{"formula": "amorphous In-Ga-Zn oxide (In:Ga:Zn = 1:3:6)", "case": "O atom (of a hydroxyl; neighbours Ga at 1.97 Å (which has 4 O), Zn at 2.09 Å (4 O), In at 2.52 Å (4 O); H at 0.999 Å; 1.0 Å from the defect) at interstitial H (charge -1; as a hydroxyl; nearest metals Ga at 2.4 Å, Zn at 2.6 Å, In at 2.7 Å, In at 2.7 Å and Zn at 3.0 Å)", "xc": "LAK ΔSCF on r2SCAN geometries", "remark": "a learned potential made the glass; metals trap two of the electrons, and in HSE06 such forms are almost never as stable as charge +1; without the cell's charged background, about 0.2 eV higher per unit of positive charge", "XPS chemical shift ΔEb of the O 1s level relative to its mean in the defect-free film [eV]": 1.49}